Calculated properties

PBEsol on rescaled r²SCAN geometries predicts that Cl bound to the Al vacancy in Al₂Pt [Fm3̄m] (remark: not checked against measurements; the lowest interstitial has a host atom off its site, which may take a high barrier to reach; in the undisturbed crystal it would dissolve less, bind to vacancies much more strongly and perhaps move faster) has a common logarithm of the vacancy content per matrix atom that puts half of the Cl in Cl–vacancy complexes at 100 °C of -9.9, a common logarithm of the vacancy content per matrix atom that puts half of the Cl in Cl–vacancy complexes at 400 °C of -5.3 and a common logarithm of the vacancy content per matrix atom that puts half of the Cl in Cl–vacancy complexes at 800 °C of -3.2. RPBE on rescaled r²SCAN geometries predicts that Cl bound to the Ti vacancy in AlTi [P4/mmm] (remark: not checked against measurements; run without spin, though r2SCAN would give the crystal moments) has a common logarithm of the vacancy content per matrix atom that puts half of the Cl in Cl–vacancy complexes at 100 °C of -34.4, a common logarithm of the vacancy content per matrix atom that puts half of the Cl in Cl–vacancy complexes at 400 °C of -19.7 and a common logarithm of the vacancy content per matrix atom that puts half of the Cl in Cl–vacancy complexes at 800 °C of -12.9. PBEsol on rescaled r²SCAN geometries gives Cl bound to the Nb vacancy in NbB₂ [P6/mmm] (remark: not checked against measurements; the real crystal is probably full of vacancies, unlike this ideal one; the small cell strains the interstitial, raising its energy) a common logarithm of the vacancy content per matrix atom that puts half of the Cl in Cl–vacancy complexes at 100 °C of -75.8, a common logarithm of the vacancy content per matrix atom that puts half of the Cl in Cl–vacancy complexes at 400 °C of -42.6 and a common logarithm of the vacancy content per matrix atom that puts half of the Cl in Cl–vacancy complexes at 800 °C of -27.2. RPBE on rescaled r²SCAN geometries predicts that Cl trapped at a vacancy of Ta in Ta2C [P-3m1] (remark: not checked against measurements; the lowest interstitial has a host atom off its site, which may take a high barrier to reach; in the undisturbed crystal it would dissolve less, bind to vacancies more strongly and perhaps move faster) has a common logarithm of the vacancy content per matrix atom that puts half of the Cl in Cl–vacancy complexes at 100 °C of -77.1, a common logarithm of the vacancy content per matrix atom that puts half of the Cl in Cl–vacancy complexes at 400 °C of -42.5 and a common logarithm of the vacancy content per matrix atom that puts half of the Cl in Cl–vacancy complexes at 800 °C of -26.5.